DFT results

When Ag1 Fe1 in No. 166 is calculated with PBE, the formation energy is 0.40 eV/atom.
When Al1 Cu2 In1 O4 in No. 164 is calculated with SevenNet-l3i5+D3(BJ) (machine-learned potential) (remark: without LO-TO splitting), the highest Γ-point phonon frequency is 763 cm⁻¹.
When ordered W0.5Mo0.5 in No. 65 is calculated with PBEsol, the atomic volume is 15.6 Å³ per atom.
When Hf1 O9 Sn3 Zr2 in No. 65 is calculated with SevenNet-l3i5 (machine-learned potential), the frequency of the lowest Γ-point optical mode (negative values denote imaginary frequencies) is -166.1 cm⁻¹.
We ran PBEsol on C3 Ge1 Pb4 in No. 38 (-1% biaxial strain in the (010) plane) and found that its electronic density of states near the Fermi level (within about 0.2 eV) is 0.190 states/eV per atom, its strain energy per atom is 1.919 meV/atom and its mean in-plane normal stress in the tension-positive convention is -1.313 GPa.
When Li6CdZn in R-3m (-3.6% biaxial strain in the (0001) plane) is calculated with PBEsol, the atomic volume is 15.9 Å³ per atom.
We ran PET-OMAD-S (machine-learned potential) on ScTe in Fm-3m and found that its formation energy is -1.19 eV/atom.
We ran PBE on Ge1 Si1 Ta1 Zr1 in No. 25 and found that its atomic volume is 17.6 Å³ per atom.
When N8 Si5 Zr1 in No. 82 is calculated with PET-OMat-S+D3(BJ) (machine-learned potential), the frequency of the lowest Γ-point optical mode (negative values denote imaginary frequencies) is 55.88 cm⁻¹.
When Ge1 Mg1 O2 in No. 99 is calculated with PBE0@PBE, the computed smallest valence-to-conduction band gap at the same k-point is 3.695 eV.
We ran LDA on an ultrathin sheet of S1 Se1 Ti1 (+1% biaxial strain in its plane) and found that its electronic density of states near the Fermi level (within about 0.2 eV) is 0.262 states/eV per atom, its strain energy per atom is 1.397 meV/atom and its mean in-plane 2D stress (positive = tensile) is 0.759 N/m.
We ran r2SCAN on In2 N5 Sc2 Y1 in No. 44 and found that its computed smallest valence-to-conduction band gap at the same k-point is 1.702 eV.
We ran PBEsol on Al1 Ga2 N4 Sc1 in No. 111 and found that its orientationally averaged effective hole mass (harmonic average) is 1.605 m_0.
When Mn2IrCo in C2/m (at 7.5 GPa) is calculated with r2SCAN (remark: not the ground state), the electronic density of states near the Fermi level (within about 0.2 eV) is 1.134 states/eV per atom, the average electron speed at the Fermi level is 3.005 10⁵ m/s, the degree of spin polarisation around E_F is 8.28 % and the maximum site-projected spin moment is 1.823 Bohr magnetons.
When Bi2 Ge1 Sb2 Te7 in No. 156 is calculated with rVV10 (remark: doubtful: the gap is so narrow that the bands may be inverted), the average electron effective mass is 0.11 m_0.
When Ga3 W1 in No. 139 is calculated with PBE, the electronic density of states near the Fermi level (within about 0.2 eV) is 0.744 states/eV per atom and the average electron speed at the Fermi level is 3.464 10⁵ m/s.
We ran PBE on Co4 Nb1 W1 in No. 216 (remark: doubtful: it includes the strain energy of another functional's geometry) and found that its formation energy is -0.04 eV/atom.
We ran r2SCAN on In1 O3 Sc1 in No. 167 and found that its average electron effective mass is 0.37 m_0.
When Mo1 N2 Ti1 in No. 174 (+3% biaxial strain in the (0001) plane) is calculated with WC, the electronic density of states near the Fermi level (within about 0.4 eV) is 0.194 states/eV per atom.
When ordered W0.75Mo0.25S2 in No. 25 is calculated with PBE+D3(BJ), the ρ is 7.197 g/cc, the average nearest-neighbor distance is 2.404 Å, the cell length a is 3.153 Å, the unit-cell parameter b is 12.11 Å, the c is 5.461 Å and the mean distance d_avg of the 3 nearest atoms from the S site is 2.405 Å.
When epsilon-FeSi (+1.6% uniaxial strain along [111], other dimensions held) is calculated with r2SCAN, the strain energy per atom is 3.873 meV/atom and the uniaxial tensile stress (negative in compression) is 7.309 GPa.
We ran LDA on Al1 As3 B2 in No. 164 and found that its computed bandgap energy is 0.00 eV.
When moissanite-6H (SiC) is calculated with LAK, the computed bandgap energy is 2.83 eV. As measured, it has a band gap of 3.03 eV (6H, 300 K).
We ran rSCAN on Cd3 Ge2 Pt3 in No. 25 and found that its computed bandgap energy is 0.00 eV.
We ran PBE on Li2 O6 Os1 Ta1 in No. 146 (-1.2% biaxial strain in the (0001) plane) and found that its lattice strain Δd/d_0 of the (0001) planes is 0.965 %.
When C1 Hf1 N2 Ti2 in No. 44 is calculated with PET-MAD-S 1.6 (machine-learned potential), the atomic volume is 10.6 Å³ per atom.
When ordered Ge0.5Si2.5N4 in No. 82 (-0.8% biaxial strain in the (001) plane) is calculated with PBE, the lattice strain Δd/d_0 of the (001) planes is 0.853 %.
When Ga1 In1 Se1 Te1 in No. 187 is calculated with PBE+D3(BJ), the C33 is 37.54 GPa, the C44 is 9.41 GPa and the Poisson's ratio ν_H in the Hill approximation is 0.257.
When Ir1 O3 Ti1 in No. 161 is calculated with PBEsol, the electronic density of states near the Fermi level (within about 0.2 eV) is 0.681 states/eV per atom, the degree of spin polarisation around E_F is 53.31 % and the maximum site-projected spin moment is 0.562 Bohr magnetons.
We ran mBJ on Zn2SnSiO6 in R3 (-2.4% biaxial strain in the (0001) plane) and found that its average electron effective mass is 0.37 m_0.
When ordered Sn0.5Si0.5O2 in No. 4 (-0.5% biaxial strain in the (010) plane) is calculated with PBEsol, the orientationally averaged effective hole mass (harmonic average) is 4.707 m_0, the strain energy per atom is 0.267 meV/atom and the mean in-plane normal stress in the tension-positive convention is -0.228 GPa.
When RuCoPtRh in P4mm is calculated with SevenNet-0 (machine-learned potential), the formation energy is 0.07 eV/atom.